First-principles data

* Si3N4 (amorphous, with F and NH, rearranged), recoil ejection of Si from the surface, single recoil event of 18.44 eV, Si knocked outward at 0° to the surface normal, starting 1.73 Å below the highest atom, 4 Si-N bonds to the substrate, 1.16 nm² supercell at 0 K: r2SCAN molecular dynamics (remark: a learned potential made the glass) magnetization integrated over the atomic spheres of the Si at 51.32 fs 0.33 Bohr magnetons, magnetization integrated over the atomic spheres of the Si at 67.82 fs 0.42 Bohr magnetons, magnetization integrated over the atomic spheres of the Si at 90.32 fs 0.52 Bohr magnetons